{"compound": "reaction C2* → 2 C* on Ru(0001) precovered with 11.8 F per nm²", "system": "slab area 1.02 × 10⁻¹⁴ cm² per cell", "method": "rev-vdW-DF2", "remark": "not checked against measurements; the layer rearranges into a higher form than its reference, and a lower one may exist", "reaction energy (each species adsorbed separately) [eV]": 0.02}